DFT results

When NaCa₂RuO₆ (P2₁/c) is calculated with r2SCAN meta-GGA, the net magnetization is 0.1 Bohr magnetons per atom.
When Li₃CrCl₆ (R-3) is calculated with r2SCAN+U, the net magnetization is 0.3 Bohr magnetons per atom.
When Ni₂Au₈Zn (C2/m) is calculated with r2SCAN meta-GGA, the net magnetization is 0.0 Bohr magnetons per atom.
When AlTiO3 (P1) is calculated with r2SCAN+U, the net magnetization is 0.0 Bohr magnetons per atom.
We ran r2SCAN+rVV10 on LaMgSb₂ (P4/nmm) and found that its net magnetization is 0.1 Bohr magnetons per atom.
We ran r2SCAN+rVV10 on CsCrGeTe₃ (P2₁/m) and found that its net magnetization is 0.5 Bohr magnetons per atom.
When AgZn₂WO₆ (P1) is calculated with r2SCAN meta-GGA, the net magnetization is 0.0 Bohr magnetons per atom.
When C₄H₁₀Cl₂N₂NiO₂ (P2₁/c) is calculated with r2SCAN+rVV10, the net magnetization is 0.1 Bohr magnetons per atom.